Simulation summary

r2SCAN gives Ti2CrCN2 (I4mm, tetragonal) (remark: not the ground state) a density of electronic states g(E) within roughly 0.4 eV on either side of the Fermi level of 0.243 states/eV per atom, a spin polarization near the Fermi level of -25.35 % and a largest atomic spin magnetic moment of 2.396 μ_B.